Computed values

crystal & space group & expt. & functional & compression modulus [GPa] \\
\hline
rock-salt gallium arsenide & Fm$\bar{3}$m & GaAs (F-43m): bulk modulus = 75.5 GPa (300 K, adiabatic) & PET-MAD-S 1.6 (machine-learned potential) & 82 \\
hexagonal PdSiTi & P$\bar{6}$2m & - & HSEsol & 193 \\
tetragonal Mo$_7$Ta & P4/mmm & - & PET-MAD-S 1.6 (machine-learned potential) & 175 \\
tetragonal Pd$_4$VW & P4/mmm & - & PET-OMat-S (machine-learned potential) & 181 \\